1. a-In-Ga-O (cation ratio In:Ga = 3:1), In atom (bonded to 5 O; 3.78 Å from the defect) at interstitial H (charge +1; as a hydroxyl; nearest metals Ga at 2.4 Å, In at 2.5 Å, Ga at 2.5 Å, In at 2.5 Å and In at 2.6 Å): HSE06 on r2SCAN geometries (remark: such values missed their lab check, which had only other elements; a learned potential made the glass; the structure isn't a minimum in HSE06) ¹¹⁵In quadrupolar coupling constant C_Q 193 MHz
2. InGaZnO4 (amorphous, low density, 4.75 g/cm³), In atom (neighbours O at 2.02, 2.05, 2.09, 2.19 and 2.28 Å; nearest metal Ga at 2.93 Å; 3.17 Å from the defect) at interstitial H (charge +1; as a hydroxyl; nearest metals Zn at 2.4 Å, In at 2.5 Å, Zn at 2.8 Å, Zn at 2.9 Å and Ga at 3.2 Å): HSE06 on r2SCAN geometries (remark: such values missed their lab check, which had only other elements; a learned potential made the glass; includes a lasting rearrangement of the glass) ¹¹⁵In quadrupolar coupling constant C_Q -181 MHz, EFG asymmetry parameter η 0.88